SiO$_2$/GaN (polar faces), Ga dangling bond (backed by three N) with Si in place of the Ga (charge +1; spin moment 1 μB; 0.9 Å into the GaN from the interface at the Ga face (0001) of GaN; nearest its centre are Si at 0.0 Å, N at 1.8 Å and N at 1.8 Å) in a stack | PBEsol on HSE06 geometries (remark: atoms' shifts narrowly missed their lab check; one small model of the interface) | mean initial-state Ga 2p core-electron binding energy shift (ΔCEBE) induced by the defect on 2 atoms lying 3.2 Å from its centre 0.67 eV | initial-state shift in the 1s binding energy of one oxygen atom caused by the defect centered 3.2 Å away 0.72 eV | initial-state shift in the 1s binding energy of one oxygen atom caused by the defect centered 3.4 Å away 0.50 eV